Calculated properties

[r²SCAN+rVV10] Ca3HfZr2Sb6 (Cm) (remark: doubtful: it includes the strain energy of another functional's geometry): excess enthalpy over a mechanical mixture of R3m CaZrSb2 and R3m CaHfSb2 = 0.181 meV per atom